Crystal & Symmetry & Case & measured & Theory & Remark & Result \\
\hline
AgSnF$_{6}$ & P-1, triclinic & - & - & DFT-PBEsol & - & theoretical band gap 0.6 eV \\
1T-ZrSe$_{2}$ & P-3m1, trigonal & - & density 5.48 g/cm³ (hexagonal) & r2SCAN+D4 & - & density 5.29 g/cm³; energy above competing phases -134 meV/atom \\
Ti3SnN2 & P63/mmc & (10-12) surface & - & DFT (r2SCAN) & - & work function 3.5 eV \\
BaFe$_{2}$O$_{4}$ & Cmc2$_{1}$, orthorhombic & - & - & Boltzmann equation in r2SCAN+U & without scattering by spins & ratio of the lattice thermal conductivity in r2SCAN+U at 300 K in the best direction to that in the worst 1.21; lattice thermal conductivity in r2SCAN+U at 300 K in the worst direction 2.08 W/(m K); mean lattice thermal conductivity at 300 K by the Boltzmann equation in r2SCAN+U 2.28 W/(m K) \\